First-principles data

According to HSE06, Te-site Bi (site 5 of 5) in Be3Zn3SeTe5 (P3m1) (1/15 substitution) (remark: doubtful: it includes the strain energy of another functional's geometry) has a substitution energy of 2.14 eV.